r2SCAN+D3(BJ) run on NbOBr3 (space group Aem2), on the lattice of VOBr3 finished: mean electron effective mass = 4.79 electron masses
HSE06 hybrid DFT run on Li3Nb2S11 (space group C2/c) finished: mean electron effective mass = 1.41 electron masses
r2SCAN meta-GGA run on In1 N5 Sc3 Y1 (space group #44) finished: mean electron effective mass = 0.34 electron masses
optB88-vdW run on Bi1 Sc5 Se6 Te3 (space group #156) finished: mean electron effective mass = 1.30 electron masses
DFT (PBEsol) run on Fr2AsOF5 (space group I4mm), at 3 GPa finished: mean electron effective mass = 0.75 electron masses
rev-vdW-DF2 run on Ba1 In2 O4 (space group #139) finished: mean electron effective mass = 0.27 electron masses
r2SCAN meta-GGA run on Al1 Ga1 Se4 Zn1 (space group #82) finished: mean electron effective mass = 0.19 electron masses
rev-vdW-DF2 run on 2H-WSe₂, applied [112̄0]–[11̄00] shear of +1.12% (remark: doubtful) finished: mean electron effective mass = 0.48 electron masses
DFT (PBEsol) run on ordered CuAl₀.₅Ga₀.₅S₀.₅Se₁.₅ (space group #1) finished: mean electron effective mass = 0.10 electron masses
GLLB-SC run on Br4 O1 W1 (space group #79), biaxial ε∥ = -1.5%, (001) plane finished: mean electron effective mass = 1.10 electron masses
DFT (PBEsol) run on ordered CsSrP₀.₅As₀.₅ (space group #99) finished: mean electron effective mass = 0.23 electron masses
HSE06 hybrid DFT run on Fe1 P4 Ru1 (space group #10) finished: mean electron effective mass = 0.72 electron masses